Computed values

* NiAl (Pm-3m), dissolved Ga, rich limits set by the pure elements or spontaneous vacancies, ignoring other compounds: DFT-r2SCAN (remark: this method missed its lab check; this route is in doubt) equilibrium E$_{a}$ for Ni-vacancy-assisted diffusion from the ground-state site, Ni-rich 6.41 eV, equilibrium E$_{a}$ for Al-vacancy-assisted diffusion from the ground-state site, Ni-rich 2.94 eV, equilibrium E$_{a}$ for Ni-vacancy-assisted diffusion from the ground-state site, Al-rich 3.24 eV, equilibrium E$_{a}$ for Al-vacancy-assisted diffusion from the ground-state site, Al-rich 3.99 eV
* NiSi (nickel monosilicide) (Pnma), solute Fe atoms, rich limits set by the pure elements or spontaneous vacancies, ignoring other compounds: PBEsol on r2SCAN geometries (remark: the same calculation in r2SCAN missed its lab check; this route is in doubt) equilibrium E$_{a}$ for Ni-vacancy-assisted diffusion from the ground-state site, Ni-rich 4.74 eV, equilibrium E$_{a}$ for Ni-vacancy-assisted diffusion from the ground-state site, Si-rich 3.56 eV